Simulation summary

crystal	symmetry	case	theory	electron affinity χ [eV]
Pb2 Se3 Sn1	I4/mmm, no. 139	(100) slab, 8.6 Å film	HSE06 hybrid DFT	3.5